Simulation summary

## ordered HfTaSeTe0.5S2.5 in Cm, no. 8
r2SCAN meta-GGA results
remark: doubtful: it includes the strain energy of another functional's geometry
HfTaSeTe3–HfTaSeS3 mixing energy (Pm endmembers as reference): 12.69 meV atom⁻¹

## Hf2Ta2Se2Te5S in Cm
SevenNet-l3i5 (machine-learned potential) results
remark: doubtful: it includes the strain energy of another functional's geometry
HfTaSeTe3–HfTaSeS3 mixing energy (Pm endmembers as reference): 10.08 meV atom⁻¹